Computed values

At the r2SCAN meta-GGA level, Sr<sub>3</sub>SbP (space group #62) shows a r2SCAN band gap without spin-orbit coupling of 1.48 eV.
According to r2SCAN meta-GGA, C<sub>14</sub>H<sub>11</sub>ClO<sub>2</sub> (space group #2) has a r2SCAN band gap without spin-orbit coupling of 2.55 eV.
According to r2SCAN meta-GGA, SrSn<sub>3</sub>O<sub>4</sub> (space group #190) has a r2SCAN band gap without spin-orbit coupling of 2.00 eV.
At the r2SCAN meta-GGA level, ordered MgTe<sub>0.5</sub>Se<sub>0.5</sub> (space group #166) shows a r2SCAN band gap without spin-orbit coupling of 1.07 eV.
According to r2SCAN meta-GGA, TiF<sub>4</sub> (space group #15) has a r2SCAN band gap without spin-orbit coupling of 5.61 eV.
At the r2SCAN meta-GGA level, C18H14Cl2N2Pd (space group C2/c) shows a r2SCAN band gap without spin-orbit coupling of 2.52 eV.
At the r2SCAN meta-GGA level, ordered RbBr<sub>0.5</sub>Cl<sub>0.5</sub> (space group #166) shows a r2SCAN band gap without spin-orbit coupling of 5.12 eV.
According to r2SCAN meta-GGA, SbCl<sub>5</sub> (space group #194) has a r2SCAN band gap without spin-orbit coupling of 1.96 eV.
At the r2SCAN meta-GGA level, CsAs (space group #189) shows a r2SCAN band gap without spin-orbit coupling of 0.73 eV.
At the r2SCAN meta-GGA level, RbK4AuP2 (space group P63/mmc) shows a r2SCAN band gap without spin-orbit coupling of 0.89 eV.
At the r2SCAN meta-GGA level, CTA (CsTiO(AsO<sub>4</sub>)) shows a r2SCAN band gap without spin-orbit coupling of 3.53 eV.
At the r2SCAN meta-GGA level, Mg<sub>2</sub>AlPaS<sub>6</sub> (space group #146) shows a r2SCAN band gap without spin-orbit coupling of 1.92 eV.
According to r2SCAN meta-GGA, Sr3SnBr8 (space group C222) has a r2SCAN band gap without spin-orbit coupling of 3.75 eV.
At the r2SCAN meta-GGA level, GeSb<sub>2</sub>Te<sub>4</sub> (space group #160) shows a r2SCAN band gap without spin-orbit coupling of 0.27 eV.
According to r2SCAN meta-GGA, Mg<sub>2</sub>Pd<sub>3</sub>O<sub>8</sub> (space group #12) has a r2SCAN band gap without spin-orbit coupling of 1.38 eV.
At the r2SCAN meta-GGA level, Rb<sub>3</sub>LuF<sub>6</sub> (space group #12) shows a r2SCAN band gap without spin-orbit coupling of 5.82 eV.